First-principles data

Al2V2BO8 [P21]
functional: HSE06
Young's modulus calculated with HSE06: 308 GPa
modulus of rigidity from HSE06: 121 GPa
K: 226 GPa

ZrTa2O6 [P21/c]
functional: HSE06
Young's modulus calculated with HSE06: 278 GPa
modulus of rigidity from HSE06: 106 GPa
K: 249 GPa

LiMn₆O₁₂ [No. 10]
functional: HSE06
Young's modulus calculated with HSE06: 336 GPa
modulus of rigidity from HSE06: 135 GPa
K: 217 GPa

LiBa₃RuIrO₉ [No. 186]
functional: HSE06
Young's modulus calculated with HSE06: 97 GPa
modulus of rigidity from HSE06: 37 GPa
K: 86 GPa